Calculated properties

* trigonal Ga1 In3 S2 Te2 (P3m1, #156): PBE+D3(BJ) mean atomic volume 29.2 Å^3/atom
* Bi2SeTe2, sheet, two layers, parallel, Te over Bi: MS2 (remark: doubtful) ionisation energy 5.88 eV
* monoclinic Co2 Ge1 Ni1 Pd1 Si3 (Pm, #6), superlattice, 1/1 stacking: DFT-LDA theoretical bandgap 0.00 eV
* low-cristobalite aluminum orthophosphate (C222_1, #20): DFT-LDA theoretical bandgap 5.50 eV; vs measured: AlPO4 (phase not stated): optical gap 8.1 eV
* Sc2TaNbO8 (Cmmm), 1 + 1 superlattice: DFT (r2SCAN) enthalpy of formation -3.37 eV atom⁻¹
* monoclinic Ge1 Mg2 O6 Sn1 (Cm, #8), superlattice, 1/1 stacking: SevenNet-l3i5 (machine-learned potential) enthalpy of formation -1.96 eV atom⁻¹
* Ca2TeSe (P4/mmm), 1 + 1 superlattice: PBE+rVV10L (remark: doubtful) effective mass of electrons 0.35 mₑ
* SnGeSe4 (P-3m1), 1 + 1 superlattice: PBE+D3 electronic density of states near the Fermi level (within about 0.4 eV) 0.238 states/eV per atom
* P1 Te2 Ti2, ultrathin sheet, parallel-stacked bilayer, Te on top of P: r2SCAN+D3(BJ) electronic density of states near the Fermi level (within about 0.2 eV) 0.396 states/eV per atom, interlayer binding energy of the bilayer 0.439 J m-2
* PbSe, sheet, two layers, parallel, Pb over a hollow: DFT (r2SCAN) (remark: doubtful) ionisation energy 6.23 eV
* orthorhombic Mo2 P4 Ta1 W1 (Pmm2, #25): SevenNet-l3i5 (machine-learned potential) enthalpy of formation -0.75 eV atom⁻¹
* SiGe (Pmma), 4 + 4 superlattice: DFT (PBEsol) mean atomic volume 21.5 Å^3/atom
* FeCoPtNi (R3m): DFT (PBE) length of lattice vector a 2.641 Å, lattice parameter c 25.16 Å, theoretical density 12.08 g/cm^3, ⟨dNN⟩ 2.524 Å, avg. distance from Pt to its 12 NNs 2.667 Å
* SnPbSTe (Pm), 3 + 3 superlattice: DFT (PBE) mean nearest-neighbour distance of Pb 2.809 Å, mean nearest-neighbour distance of Sn 2.725 Å
* vanadium(IV) telluride (VTe2), ultrathin sheet, parallel bilayer, Te-on-Te stacking: DFT-LDA magnetic moment per atom 0.24 μ_B/atom
* TaVCN (Pmn21), 1 + 1 superlattice: revPBE electronic density of states near the Fermi level (within about 0.4 eV) 0.607 states/eV per atom